{"compound": "Hf2TiVTa4Ge4", "space_group": "#38", "method": "BEEF-vdW", "formation energy from the elements [eV per atom]": -0.37}
{"compound": "Sc8SnGe3N2", "space_group": "#38", "method": "HSE06", "remark": "doubtful: it includes the strain energy of another functional's geometry", "formation energy from the elements [eV per atom]": -1.17}
{"compound": "Mg2Zn3O5", "space_group": "#5", "method": "PBEsol", "formation energy from the elements [eV per atom]": -1.94}
{"compound": "rock-salt ScSe", "space_group": "Fm-3m", "method": "PET-MAD-S 1.6 (machine-learned potential)", "formation energy from the elements [eV per atom]": -1.82}
{"compound": "Sc3Rh4Zn", "space_group": "#166", "method": "PET-OMat-S (machine-learned potential)", "formation energy from the elements [eV per atom]": -0.89}
{"compound": "Co6Pd3PtNi6", "space_group": "Fmm2", "method": "PET-OMat-S (machine-learned potential)", "formation energy from the elements [eV per atom]": 0.02}
{"compound": "Ni3AgSn3", "space_group": "Cm", "method": "r2SCAN", "formation energy from the elements [eV per atom]": -0.04}
{"compound": "BeZnGe2As4", "space_group": "#82", "method": "WC", "formation energy from the elements [eV per atom]": -0.14}
{"compound": "InGaAs2", "space_group": "#26", "method": "r2SCAN+D3(BJ)", "formation energy from the elements [eV per atom]": -0.38}
{"compound": "Nb6Ta3Mo2Ti", "space_group": "Immm", "method": "PBEsol", "formation energy from the elements [eV per atom]": -0.03}
{"compound": "HfZrSbAs", "space_group": "P-3m1", "method": "r2SCAN", "formation energy from the elements [eV per atom]": -1.04}
{"compound": "Fe3Pd2", "space_group": "#123", "method": "PBEsol", "formation energy from the elements [eV per atom]": 0.01}
{"compound": "ZnAlGaSiAs4", "space_group": "I-4", "method": "LDA", "formation energy from the elements [eV per atom]": -0.29}
{"compound": "PdRhSe3", "space_group": "#148", "method": "r2SCAN+SOC", "remark": "doubtful: it includes the strain energy of another functional's geometry", "formation energy from the elements [eV per atom]": -0.38}
{"compound": "Y2TeSe", "space_group": "#194", "method": "PBEsol", "formation energy from the elements [eV per atom]": -1.68}
{"compound": "TaV5C4", "space_group": "#12", "method": "r2SCAN", "formation energy from the elements [eV per atom]": -0.58}